Calculated properties

rev-vdW-DF2 gives BH2N(CH3)2 adsorbed on Mo(110) a shortest bond from adsorbate B to surface Mo of 2.32 Å, a shortest bond from adsorbate H to surface Mo of 1.93 Å, a shortest bond from adsorbate N to surface Mo of 2.28 Å, a B-H bond length within the adsorbate of 1.29 Å, a B-N bond length within the adsorbate of 1.51 Å and a longest N-C bond length within the adsorbate of 1.48 Å.